DFT results

* Si-terminated PtSi(011) (axes b < a < c) with 10.1 Pt per nm² preadsorbed plus adsorbed atomic Cl, 1.58 nm² cell: rev-vdW-DF2 (remark: the surface itself rearranges; an adsorbed state may be short-lived) shortest bond from adsorbate Cl to surface Pt 2.43 Å